Within r2SCAN+rVV10 shifted to the HSE06 gap, LiAlP2S6 (C2/c) is found to have an onset of direct absorption at 1 per μm of 4.00 eV, a calculated onset above band gap of 0.31 eV, an onset of direct absorption at 10 per μm of 4.38 eV, a direct absorption at 589 nm of 0.00 per μm and an efficiency of an ideal solar cell 0.5 μm thick by direct absorption of 0.0 %.

Within r2SCAN+U shifted to the HSE06 gap, beta′-lithium nickel phosphate is found to have an onset of direct absorption at 1 per μm of 5.55 eV, a calculated onset above band gap of 0.47 eV, an onset of direct absorption at 10 per μm of 6.03 eV, a direct absorption at 589 nm of 0.00 per μm and an efficiency of an ideal solar cell 0.5 μm thick by direct absorption of 0.0 %.

Within r2SCAN+rVV10 shifted to the HSE06 gap, C8H13F2N3O3S (P21) is found to have an onset of direct absorption at 1 per μm of 4.12 eV, a calculated onset above band gap of 0.00 eV, an onset of direct absorption at 10 per μm of 4.67 eV, a direct absorption at 589 nm of 0.00 per μm and an efficiency of an ideal solar cell 0.5 μm thick by direct absorption of 0.0 %.

Within r2SCAN shifted to the HSE06 gap, RbNaSO4 (P2_1/m) is found to have an onset of direct absorption at 1 per μm of 8.77 eV, a calculated onset above band gap of 1.74 eV, an onset of direct absorption at 10 per μm of 9.27 eV, a direct absorption at 589 nm of 0.00 per μm and an efficiency of an ideal solar cell 0.5 μm thick by direct absorption of 0.0 %.

TlErSnCl6 (P312) was studied in r2SCAN+rVV10 shifted to the HSE06 gap (remark: 4f levels left out), where its onset of direct absorption at 1 per μm equals 4.56 eV, its calculated onset above band gap equals 0.03 eV, its onset of direct absorption at 10 per μm equals 4.67 eV, its direct absorption at 589 nm equals 0.00 per μm and its efficiency of an ideal solar cell 0.5 μm thick by direct absorption equals 0.0 %.

Within r2SCAN+rVV10 shifted to the HSE06 gap, BaGeS3 (P2_1/c) is found to have an onset of direct absorption at 1 per μm of 3.68 eV, a calculated onset above band gap of 0.22 eV, an onset of direct absorption at 10 per μm of 3.98 eV, a direct absorption at 589 nm of 0.00 per μm and an efficiency of an ideal solar cell 0.5 μm thick by direct absorption of 0.6 %.

FrMnCl3 (P63/mmc) was studied in r2SCAN+U+rVV10 shifted to the HSE06 gap, where its onset of direct absorption at 1 per μm equals 5.39 eV, its calculated onset above band gap equals 0.02 eV, its onset of direct absorption at 10 per μm equals 5.49 eV, its direct absorption at 589 nm equals 0.00 per μm and its efficiency of an ideal solar cell 0.5 μm thick by direct absorption equals 0.0 %.

K3TcO2(CN)4 (P-1) was studied in r2SCAN shifted to the HSE06 gap, where its onset of direct absorption at 1 per μm equals 4.76 eV, its calculated onset above band gap equals 0.87 eV, its onset of direct absorption at 10 per μm equals 4.80 eV, its direct absorption at 589 nm equals 0.00 per μm and its efficiency of an ideal solar cell 0.5 μm thick by direct absorption equals 0.0 %.

RbGdTe2O8 (C2/c) was studied in r2SCAN shifted to the HSE06 gap, where its onset of direct absorption at 1 per μm equals 4.10 eV, its calculated onset above band gap equals 0.22 eV, its onset of direct absorption at 10 per μm equals 4.76 eV, its direct absorption at 589 nm equals 0.00 per μm and its efficiency of an ideal solar cell 0.5 μm thick by direct absorption equals 0.0 %.

C10H28Cl4N4O4 (P-1) was studied in r2SCAN+rVV10 shifted to the HSE06 gap, where its onset of direct absorption at 1 per μm equals 7.16 eV, its calculated onset above band gap equals 0.15 eV, its onset of direct absorption at 10 per μm equals 7.39 eV, its direct absorption at 589 nm equals 0.00 per μm and its efficiency of an ideal solar cell 0.5 μm thick by direct absorption equals 0.0 %.

Within r2SCAN shifted to the HSE06 gap, In2BP3O12 (P63/m) is found to have an onset of direct absorption at 1 per μm of 6.75 eV, a calculated onset above band gap of 0.69 eV, an onset of direct absorption at 10 per μm of 7.38 eV, a direct absorption at 589 nm of 0.00 per μm and an efficiency of an ideal solar cell 0.5 μm thick by direct absorption of 0.0 %.

Within r2SCAN shifted to the HSE06 gap, ThTa4O12 (I4/mmm) is found to have an onset of direct absorption at 1 per μm of 4.34 eV, a calculated onset above band gap of 0.88 eV, an onset of direct absorption at 10 per μm of 4.64 eV, a direct absorption at 589 nm of 0.00 per μm and an efficiency of an ideal solar cell 0.5 μm thick by direct absorption of 0.0 %.

AgMoO2(AsO4) (P2_12_12_1) was studied in r2SCAN shifted to the HSE06 gap, where its onset of direct absorption at 1 per μm equals 3.46 eV, its calculated onset above band gap equals 0.09 eV, its onset of direct absorption at 10 per μm equals 3.63 eV, its direct absorption at 589 nm equals 0.00 per μm and its efficiency of an ideal solar cell 0.5 μm thick by direct absorption equals 1.4 %.

LiHSO4 (P21/c) was studied in r2SCAN+rVV10 shifted to the HSE06 gap, where its onset of direct absorption at 1 per μm equals 9.14 eV, its calculated onset above band gap equals 0.89 eV, its onset of direct absorption at 10 per μm equals 10.22 eV, its direct absorption at 589 nm equals 0.00 per μm and its efficiency of an ideal solar cell 0.5 μm thick by direct absorption equals 0.0 %.

C5H3CuN5O2 (C2/c) was studied in r2SCAN+rVV10 shifted to the HSE06 gap, where its onset of direct absorption at 1 per μm equals 2.96 eV, its calculated onset above band gap equals 0.00 eV, its onset of direct absorption at 10 per μm equals 3.43 eV, its direct absorption at 589 nm equals 0.00 per μm and its efficiency of an ideal solar cell 0.5 μm thick by direct absorption equals 3.6 %.

Within r2SCAN+rVV10 shifted to the HSE06 gap, Li(NH3)I (Cmc21) is found to have an onset of direct absorption at 1 per μm of 5.31 eV, a calculated onset above band gap of 0.06 eV, an onset of direct absorption at 10 per μm of 5.99 eV, a direct absorption at 589 nm of 0.00 per μm and an efficiency of an ideal solar cell 0.5 μm thick by direct absorption of 0.0 %.

Within r2SCAN shifted to the HSE06 gap, LaV3O9 (P2_1/m) is found to have an onset of direct absorption at 1 per μm of 4.40 eV, a calculated onset above band gap of 0.20 eV, an onset of direct absorption at 10 per μm of 4.59 eV, a direct absorption at 589 nm of 0.00 per μm and an efficiency of an ideal solar cell 0.5 μm thick by direct absorption of 0.0 %.

Within r2SCAN+rVV10 shifted to the HSE06 gap, CuAlI2Br2 (C2) is found to have an onset of direct absorption at 1 per μm of 4.13 eV, a calculated onset above band gap of 0.17 eV, an onset of direct absorption at 10 per μm of 4.71 eV, a direct absorption at 589 nm of 0.00 per μm and an efficiency of an ideal solar cell 0.5 μm thick by direct absorption of 0.0 %.

Na2Cr(AsO4)(CO3) (P2_1/m) was studied in r2SCAN+U shifted to the HSE06 gap, where its onset of direct absorption at 1 per μm equals 5.39 eV, its calculated onset above band gap equals 0.35 eV, its onset of direct absorption at 10 per μm equals 6.03 eV, its direct absorption at 589 nm equals 0.00 per μm and its efficiency of an ideal solar cell 0.5 μm thick by direct absorption equals 0.0 %.

Within r2SCAN shifted to the HSE06 gap, BaCa(SeO4)2 (R-3) is found to have an onset of direct absorption at 1 per μm of 6.62 eV, a calculated onset above band gap of 0.53 eV, an onset of direct absorption at 10 per μm of 7.07 eV, a direct absorption at 589 nm of 0.00 per μm and an efficiency of an ideal solar cell 0.5 μm thick by direct absorption of 0.0 %.

Within r2SCAN+rVV10 shifted to the HSE06 gap, Li2Pb2NpO6 (P-3) is found to have an onset of direct absorption at 1 per μm of 3.90 eV, a calculated onset above band gap of 0.78 eV, an onset of direct absorption at 10 per μm of 4.03 eV, a direct absorption at 589 nm of 0.00 per μm and an efficiency of an ideal solar cell 0.5 μm thick by direct absorption of 0.3 %.

Zn3In2F8 (C2/m) was studied in r2SCAN+rVV10 shifted to the HSE06 gap, where its onset of direct absorption at 1 per μm equals 3.74 eV, its calculated onset above band gap equals 0.29 eV, its onset of direct absorption at 10 per μm equals 4.07 eV, its direct absorption at 589 nm equals 0.00 per μm and its efficiency of an ideal solar cell 0.5 μm thick by direct absorption equals 0.4 %.

CsNaTiBr6 (P312) was studied in r2SCAN+rVV10 shifted to the HSE06 gap, where its onset of direct absorption at 1 per μm equals 2.97 eV, its calculated onset above band gap equals 0.02 eV, its onset of direct absorption at 10 per μm equals 3.06 eV, its direct absorption at 589 nm equals 0.00 per μm and its efficiency of an ideal solar cell 0.5 μm thick by direct absorption equals 4.9 %.

C10H6CoN6NaO8 (P-1) was studied in r2SCAN+rVV10 shifted to the HSE06 gap, where its onset of direct absorption at 1 per μm equals 3.82 eV, its calculated onset above band gap equals 0.10 eV, its onset of direct absorption at 10 per μm equals 3.94 eV, its direct absorption at 589 nm equals 0.00 per μm and its efficiency of an ideal solar cell 0.5 μm thick by direct absorption equals 0.3 %.